## OH-terminated α-cristobalite SiO2(101) with 4.9 OH nm⁻² as single silanols, reaction O-H* + GeCl4 + MeNH2 → O-GeCl3* + MeNH2·HCl (first ligand exchange), periodic cell with a 1.63 nm² cross section
RPBE//r²SCAN+rVV10 results
remark: r2SCAN+rVV10 missed its lab check on barriers
barrier height ΔE‡ referenced to the adsorbed reactant state: 0.48 eV
relative energy of the TS (separated reactants = 0): 0.36 eV
reverse activation energy relative to the adsorbed products: 0.67 eV
overall barrier for reaction and desorption, taken as the largest uphill energy difference from any earlier to any later state: 0.48 eV